We ran HSE06 on r2SCAN geometries on an O atom (bonded to 1 Ga and 3 Zn; 3.60 Å from the defect) at interstitial H (charge -1; as a hydroxyl; nearest metals Zn at 2.2 Å, Ga at 2.5 Å, Zn at 2.5 Å, Zn at 2.7 Å and Ga at 3.0 Å) in a-Ga-Zn-O (cation ratio Ga:Zn = 1:1) (remark: such values missed their lab check; a learned potential made the glass; metals trap two of the electrons) and found that its quadrupole coupling C_Q of ¹⁷O is 4.42 MHz.

When an O atom (bonded to 2 Ga and 1 Zn; 2.68 Å from the defect) at an O vacancy holding one H (charge -1; as H on metal; the missing O was bonded to 3 Ga; nearest metals Ga at 1.5 Å, Ga at 2.0 Å, Zn at 2.7 Å, Ga at 2.8 Å and Zn at 3.4 Å) in a-Ga-Zn-O (cation ratio Ga:Zn = 2:1) is calculated with DFT (r2SCAN) (remark: such values missed their lab check; a learned potential made the glass; metals trap two of the electrons), the quadrupole coupling C_Q of ¹⁷O is 5.13 MHz and the field-gradient asymmetry η is 0.76.

When an O atom (bonded to 2 In and 1 Zn; 2.98 Å from the defect) at two interstitial H from a split H2 (charge 0; as one H on metal and a hydroxyl; the metals nearest to either H are Zn at 1.7 Å, In at 2.1 Å, Zn at 2.5 Å, Zn at 2.5 Å and In at 2.7 Å) in non-crystalline InGaZnO₄ formed by cooling at 270 kelvin per picosecond is calculated with LAK on r2SCAN geometries (remark: such values missed their lab check; a learned potential made the glass), the quadrupole coupling C_Q of ¹⁷O is 3.91 MHz.

When an O atom (bonded to 4 Zn; 3.70 Å from the defect) at interstitial H (charge +1; as a hydroxyl; nearest metals Zn at 2.3 Å, Zn at 2.4 Å, Zn at 2.4 Å, Ga at 2.6 Å and Zn at 3.1 Å) in amorphous Ga-Zn oxide (Ga:Zn = 1:5) is calculated with DFT (r2SCAN) (remark: such values missed their lab check; a learned potential made the glass; includes a lasting rearrangement of the glass), the quadrupole coupling C_Q of ¹⁷O is -1.36 MHz and the field-gradient asymmetry η is 0.81.